- a free-standing (101) film of 6 cation layers cut from tetragonal (P42/nmc) ZrO2, indexed on a 3.6 × 3.6 × 5.2 Å cell, bare, doped with 1 Ti for Zr per 45 Å² cell, dopants in the outermost cation layer: one-shot HSE06 on r²SCAN+rVV10 orbitals and geometries (remark: the same calculation in r2SCAN+rVV10 missed its lab check) segregation energy relative to the slab center (negative = favorable) -0.132 eV per Ti